First-principles data

YBi₁₆Sc₁₅O₄₈ [No. 146] by r2SCAN with spin-orbit coupling => spin splitting at the valence edge in r2SCAN 0.000 meV, linear coefficient of the valence edge's spin splitting in r2SCAN 0.03 eV Å, share of Rashba's pattern in the valence edge's spins in r2SCAN 0.00 %, spin splitting at the conduction edge in r2SCAN 55 meV, linear coefficient of the conduction edge's spin splitting in r2SCAN 0.11 eV Å